Calculated properties

gaseous InMe2(NH2), name: amidodimethylindium by binary-encounter-Bethe (BEB) theory on Hartree-Fock orbitals with an ωB97M-V threshold (remark: this method missed its lab check) => peak electron-impact total ionization cross section (TICS) 12.9 Å²
gaseous BCl(NMe3), name: chloro(trimethylamine)boron by binary-encounter-Bethe (BEB) theory on Hartree-Fock orbitals with an ωB97M-V threshold (remark: this method missed its lab check) => peak electron-impact total ionization cross section (TICS) 15.9 Å²